DFT results

With PBEsol, we obtain for the band of the Si-O stretch of OH bonded to Si (mixed with the motion of the slab's own bonds; one mode per cell) at the reacting site after the step O-H* + SiMe3Cl → O-SiMe2Cl* + CH4 on amorphous SiO2 with 4.1 OH per nm² (1.5 nm² cell) (remark: such values missed their lab check in r2SCAN+rVV10; one small patch, and a learned potential made the glass; the product may have lower forms; less sure, as it couples to atoms that were held) a harmonic frequency of 903 cm-1.
Calculations on the complex formed by tin on a lattice site and a hydrogen interstitial in diamond cubic Si (charge -1, C3v symmetry, local vibrational mode: the highest of 2, mainly a stretch of Si-H) with HSE06 at r2SCAN's lattice (remark: rough, as the stretch pulls hard on its neighbours) yield a harmonic wavenumber for a supercell of 64 lattice sites with single-k-point sampling of 1363 cm-1.
With r²SCAN, we obtain for the complex formed by boron substituting for silicon and carbon substituting for silicon in beta-Si3N4 (P63/m) (charge 0, C1 symmetry, local vibrational mode: the 4th highest of 5, in a phonon gap) (remark: its lab check passed, but had no case like this; may lie within the host's longitudinal optical band) a harmonic vibrational frequency of 773 cm-1, an ω_harm (¹²C → ¹³C at the defect's C) of 772 cm-1, a mode wavenumber in the harmonic approximation (defect B as B-10 rather than B-11) of 778 cm-1 and a harmonic frequency ω with nitrogen-15 substituted for one nitrogen-14 atom at a distance of 1.42 Å from the defect's carbon of 769 cm-1.